Simulation summary

| formula | space group | case | functional | remark | result |
|---|---|---|---|---|---|
| gas-phase dissociative ionization e⁻ + MoMeF → MoF + CH3⁺ + 2 e⁻ | - | - | PBE0-D3(BJ)//ωB97X-D3(BJ) | not checked against measurements | thermodynamic energy threshold E$_{thr}$ at 0 K 12.40 eV |
| a C vacancy near the interface of SiO2 on 4H-SiC(11-20) | - | 5.3 Å into the 4H-SiC from interface 2, at a site bonded to 4 Si | DFT-HSE06 | one site in one model; this method missed its lab check | +1/0 CTL referenced to the VBM of amorphous SiO$_{2}$ 3.72 eV; depth of the (+1/0) defect level below the conduction band edge of amorphous SiO$_{2}$ 3.75 eV; trap energy E$_{T}$ − E$_{V}$ for the 0/-2 transition, with E$_{V}$ of 4H-SiC 2.79 eV; 0/-2 transition level below the CBM of 4H-SiC 0.34 eV; 0/-2 CTL referenced to the VBM of amorphous SiO$_{2}$ 4.92 eV; depth of the (0/-2) defect level below the conduction band edge of amorphous SiO$_{2}$ 2.55 eV |
| O_i in a-In-Ga-O (In:Ga = 2:1) | - | local structure when q = 0: peroxide unit, O–Ga/O–In = 1.90/2.28 Å for one O and 1.89/2.48 Å for the other | HSE06 (relaxed in HSE06) | a learned potential made the glass; not checked against measurements, and a related check on crystals missed; one site in one model; a lower form of another sort isn't counted; the glass itself moved as HSE06 relaxed it | effective correlation energy U -0.82 eV |
| pristine AlN(10-10) | - | ordered monolayer of the thiol C12H26S (R-SH → RS* + H*, R = dodecyl, H* on a surface anion), 3.24 molecules per square nanometre, with 1 in the computational cell | r2SCAN+rVV10 on rev-vdW-DF2 geometries | not checked against measurements | average reaction energy per adsorbate (uncoated surface and gas as reference, negative = favourable) -4.08 eV |
| rhodium aluminide | Pm-3m | freestanding 1.12 nm (111) film, 13 atomic planes, top and bottom surfaces terminated by aluminum | PBEsol on rescaled r2SCAN geometries | - | Fermi-level DOS per atom 0.469 states/(eV atom) |
| C$_{96}$H$_{54}$ model of a-C:H at 36 at% H | - | reaction C=C + HF → C(F)-CH of one molecule with one C=C bond, at one 1.37 Å bond picked for a low product, with the attacked C bonded to 1 H and 2 C, and the double bond's other C to 3 C at angles of 108° and 127° to the bond, with the molecule beside it, before it reacts | r2SCAN+rVV10 | the glass is a bond-switching model | distance from the attacked C to the double bond's other C 1.37 Å; C···F separation of the attacked centre and the guest molecule's F 3.47 Å; internuclear distance r from the transferred H to the F of the attacking molecule 0.95 Å; distance from the double bond's other C to the transferred H 5.17 Å |
| hcp Ru(0001) with 7.9 Ti atoms per nm², deposited at random and annealed | - | mean of 2 samples, 101 Å² surface cell | DFT-r2SCAN | not checked against measurements; the added atoms have clustered; the samples are probably one ordered structure | share of surface-reflected electrons that conserve k∥ 0.29; interband share of electron reflection 0.50 |
| a shorted capacitor of wurtzite Al0.67Sc0.33N (0001) between Al(111) electrodes | - | 8 cation planes thick, ordered alloy with zigzag chains of the rarer cation, fcc Al strained to fit the film, abrupt single-domain model, with 1/3 F added for each outermost cation at its top interface, at the bottom electrode | r2SCAN+rVV10 | this method missed its lab check; an electrode reconstructed; includes any change in the interface's bonding | ΔΦ$_{B}$ for electrons (P away from electrode − P toward electrode) -0.25 eV; change in electron Schottky barrier height on polarization reversal, scaled to a thick film (P away from minus toward the electrode) -0.26 eV; effective interfacial screening length -0.011 Å |
| magnesium aluminium oxide | Fd-3m | (311) slab, spinel structure, 14.6 Å slab, relaxed in the 1×1 cell, a cut that shares one atomic plane's atoms between the two sides, with O outermost on both sides, on one of the slab's two faces, for the Al atom 0.93 Å below the outermost atom | DFT-r2SCAN | may depend on the slab's thickness | outward displacement from the ideal bulk position -0.07 Å; lateral displacement relative to the bulk-terminated position 0.16 Å; q$_{Bader}$ 2.49 e; minimum Al-O distance 1.828 Å |
| gas-phase fragmentation of the loose ion–neutral complex CHFBrI⁻ to Br⁻ + CHFI | - | - | ωB97M-V//ωB97X-D3(BJ) | not checked against measurements | fragmentation energy at 0 K 0.78 eV |
| In$_{3}$Ir | Pnma | after r2SCAN structural relaxation, unit cell with c < a < b | HSE06 + Boltzmann transport with a constant relaxation time | the same calculation in r2SCAN missed its lab check on Hall coefficients for a constant mean free path | ordinary low-field Hall coefficient R$_{H}$ for B ∥ a at 295 K (negative for electrons) 2.69 ×10⁻¹⁰ m³/C; ordinary Hall coefficient R$_{0}$ at 295 K in a weak field parallel to b (negative for electron-like carriers) 3.39 ×10⁻¹⁰ m³/C; ordinary part of the weak-field Hall coefficient at 295 K for H//c (R$_{H}$ < 0 if electron-like) 5.40 ×10⁻¹⁰ m³/C; 295 K ordinary Hall coeff. (low field, avg. over directions, − for electrons, + for holes) 3.83 ×10⁻¹⁰ m³/C |
| gas-phase dissociative electron attachment e⁻ + GeMe3(OtBu) → GeMe2(OtBu)⁻ + CH3 | - | - | ωB97M-V//ωB97X-D3(BJ) | not checked against measurements | thermodynamic energy threshold E$_{thr}$ at 0 K 1.78 eV |
| isolated neutral Ba–Pb atom pair | - | lowest electronic state found, relative to the separated-atom limit | scalar-relativistic MP2 | not checked against measurements | interaction potential at an internuclear distance of 0.45 Å 6717.9 eV; interaction potential at an internuclear distance of 0.5 Å 4892.1 eV; interaction potential at an internuclear distance of 0.6 Å 2719.3 eV; interaction potential at an internuclear distance of 0.8 Å 978.5 eV; interaction potential at an internuclear distance of 0.9 Å 617.5 eV; interaction potential at an internuclear distance of 1 Å 394.4 eV |
| GaAl3P4 | P-43m | Bi on P's site, an ordered alloy, with the pure elements as reservoirs | rev-vdW-DF2 with HSE06 band edges | not checked against measurements | formation energy with the Fermi level at midgap 2.16 eV; q minimizing the formation energy E$_{f}$(q) at E$_{F}$ = E$_{g}$/2 above the VBM 0.00 e |
| a-InGaZnO$_{4}$ with OH coverage of 6.9 nm⁻² | - | surface O atom (bonded to Zn and Ga, and to Zr of the adsorbate; 0.6 Å below the adsorbate-free surface's top heavy atom) beside reacted Zr(NMe2)4 (turned into C8H25N4Zr (with H from the slab, on Ga and O)), surface coverage 0.86 nm⁻² | r2SCAN on r2SCAN+rVV10 geometries | one small patch, and a learned potential made the glass; the surface is metastable, as it has a lower form; other products may be lower | net Bader charge of the oxygen atom in the ground state -1.29 e; Bader charge of O with the core hole (hole charge included) -0.80 e |
| Cl/Si(100)-(2×1) (1 ML, one Cl per dimer atom) | - | reacted Sn(NMe2)4 (split into C4H12Cl2N2Sn (with Cl2 from the slab, with no bond to the surface) and 2 × C2H6N (on Si)), surface coverage 0.85 nm⁻² | r2SCAN on r2SCAN+rVV10 geometries | other products may be lower | ΔE$_{vac}$ (adsorbate-covered minus adsorbate-free surface) -0.71 eV |
| gas-phase reaction NbF4Cl → NbF4 + Cl | - | - | ωB97M(2)//PBE0-D3(BJ) | not checked against measurements | ΔH$_{diss}$(298 K) of the bond 354.0 kJ/mol |
| moly disilicide | I4/mmm | substitutional vanadium on the molybdenum site | RPBE + defect scattering theory | not checked against measurements; only the initial slope, as a whole at.% may add far less; may not be converged with the cell's size | average residual resistivity per at.% over crystal directions, dilute limit 15.6 μΩ cm per at.% |
| amorphous Al$_{2}$O$_{3}$ with 7.2×10¹⁴ OH/cm² | - | reaction O-[C4H12NSi]* + AlMe3 → O-AlMe2* + [C4H12NSi]Me (AlMe3 = trimethylaluminium) at a full inhibitor layer of bis(dimethylamino)dimethylsilane (bound by SiMe2(NMe2)2 + H* → SiC4H12N* + C2H7N; 1.8 per nm²), less one molecule per cell,, in-plane cell area 1.11 nm² | optB88-vdW//r2SCAN+rVV10 | not checked against measurements; from a constrained structure, not a true saddle; one patch of a glass that a learned potential made; other bonds change too; the slab has a lower form | apparent activation energy relative to the separated reactants -0.38 eV; energy barrier with respect to the adsorbed state 1.37 eV |
| bare (110)-oriented molybdenum surface | - | ordered monolayer of the alkyne C6H10 (R-C≡CH → RCC* + ½ H2, R = butyl), 3.58 molecules per square nanometre, with 1 in the computational cell | BEEF-vdW on rev-vdW-DF2 geometries | not checked against measurements | average reaction energy per adsorbate (uncoated surface and gas as reference, negative = favourable) -3.23 eV; surface work function prior to functionalisation 4.79 eV |
| gas-phase ion-pair formation e⁻ + InMe2F → InMe2⁺ + F⁻ + e⁻ | - | - | CCSD(T)//ωB97X-D3(BJ) | not checked against measurements | thermodynamic energy threshold E$_{thr}$ at 0 K 7.76 eV |
| bare Ir(111) facet | - | reaction MoO2Cl* → MoO2* + Cl* (further dissociation; following MoO2Cl2 → MoO2Cl* + Cl*; the grafted Mo is bonded to three Ir of the surface), in-plane supercell area 1.02 nm² | transition-state theory on RPBE//r2SCAN+rVV10 | not checked against measurements | log10 of the rate constant in s⁻¹ at 100 °C 3.5; log10 of the rate constant in s⁻¹ at 200 °C 5.5; log10 of the rate constant in s⁻¹ at 300 °C 6.7; log10 of the rate constant in s⁻¹ at 400 °C 7.6 |
| dissociation of adsorbed CH$_{2}$OH into HCHO* and H* on Al-terminated RuAl(100) | - | - | harmonic transition-state theory on RPBE//rev-vdW-DF2 | - | log₁₀ of the forward rate constant k$_{f}$ (s⁻¹) at 200 °C 7.6; log₁₀ of the forward rate constant k$_{f}$ (s⁻¹) at 300 °C 8.5; log₁₀ of the forward rate constant k$_{f}$ (s⁻¹) at 400 °C 9.1; log₁₀(k_−1/s⁻¹), reverse step, per site with θ = 1 for each reacting adsorbate, T = 300 °C 4.2 |
| methylated a-SiO$_{2}$ (SiOCH model) with 2.8 Si-CH$_{3}$ and 1.4 OH per nm² | - | reaction CF3C2H4SH → C3H4F3S* + H* (by S-H scission, opening one of the surface's Si-O bonds), in-plane cell area 1.45 nm² | r2SCAN+rVV10 | one patch of a glass that a learned potential made; the slab may have a lower form | H–O separation at the saddle point for the bond that forms 1.30 Å; S–Si separation at the saddle point for the bond that forms 2.35 Å; S–H separation at the saddle point for the bond that breaks 1.55 Å; O–Si separation at the saddle point for the bond that breaks 1.87 Å; lower bound on the imaginary frequency along the reaction coordinate at the transition state 951 cm⁻¹ |